DFT results

SnPS3, tin-site thallium (TlSn) in a sheet, dopant: Tl, 16.7%
functional: HSE06
remark: doubtful: the k-mesh, or the interpolation on it, may be too coarse
ionization potential (IP): 5.96 eV

ScHf2NbO8 (C2, monoclinic), oxygen-site nitrogen (NO) (4-fold site), 1 of 16 replaced
functional: DSH
remark: doubtful
calculated largest energy gap near the Fermi level: 2.873 eV

Hf4TiC5 (I4/m, tetragonal), titanium-site scandium (ScTi), 1 of 4 replaced
functional: optPBE-vdW
electronic density of states near the Fermi level (within about 0.4 eV): 0.166 states/eV per atom

YbPdZn, (001) film, about 8 Å thick, with Y for the outermost Yb
functional: r2SCAN
remark: 4f levels left out
calculated band-gap energy: 0.00 eV

yttrium scandate (R-3, rhombohedral), neutral interstitial fluorine atom (F_i), supercell size: 40 atoms, reference: pure elements
functional: r2SCAN
defect formation enthalpy ΔH_f: -0.94 eV

Mg3Pd (P63cm, hexagonal), neutral interstitial oxygen atom (O_i), calculated in a cell of 24 atoms
functional: MS-B86bl
electronic density of states near the Fermi level (within about 0.4 eV): 0.382 states/eV per atom

Na5SbO5 (C2/m, monoclinic)
functional: r2SCAN50
calculated band-gap energy: 6.64 eV

NaGeP (R3m, rhombohedral), sodium-site calcium (CaNa), 1 of 16 replaced
functional: HSE06
calculated largest energy gap near the Fermi level: 1.101 eV
calculated energy gap between occupied and unoccupied states: 0.000 eV